DFT results

According to r2SCAN+rVV10, a free-standing (100) film of 6 cation layers cut from brookite (Pbca) TiO2 (indexed on a 9.2 × 5.4 × 5.1 Å cell, with 4 H2O taken up on each face per 28 Å² cell) (remark: not checked against measurements) has an average Bader charge on surface H2O species coordinated to 1 metal atom of 0.02 e. According to PBE0-D3(BJ) on r2SCAN+rVV10 geometries, the reaction Si-H + NH3 → Si-NH2 + H2 of one molecule with one Si-H bond in hydrogenated amorphous SiCN with 21 atomic percent hydrogen (simulated as Si46N32C26H28) (Si–H 1.49 Å, one bond taken as typical, target Si bearing 1 H, 1 N and 2 C, outgoing H linked to 1 Si) (remark: barely checked against measurements; the glass is a bond-switching model; other bonds change too; this glass's gap and easiest reactions may be those of defects; probably about 0.2 eV too low, to judge by coupled cluster on molecules; the highest of 2 saddles; a higher saddle may lie on the way) has an activation barrier ΔE‡ referenced to the molecule's most stable precursor state at the bond of 1.59 eV. According to r2SCAN, a complex of substitutional silicon on the gallium site and hydrogen at an interstitial site (Si_Ga–H_i) in wurtzite gallium nitride (charge 0, Cs symmetry, local vibrational mode: the 11th highest of 11, in a phonon gap) has a squared amplitude of the normalised mass-weighted eigenvector on one N atom at a distance of 1.94 Å from the defect Si of 0.02 and an angle between the c axis and the displacement of the defect Si atom of 49 degrees. At the harmonic transition-state theory on rev-vdW-DF2 level, the decomposition of adsorbed Rh(acac)3 to adsorbed Rh(acac)2 and adsorbed acetylacetonate on the rhodium (111) surface precovered with 7.6 hydrogen atoms per square nanometer (1.57 nm² cell, acac: acetylacetonate) (remark: this method missed its lab check on clean surfaces' barriers; any barrier to entering the layer is left out; no saddle, and the path may rise further; may be too fast, as any rise to the separated fragments isn't counted) shows a log10 of the reactive sticking coefficient at 300 °C, neglecting site blocking by the layer of -0.8.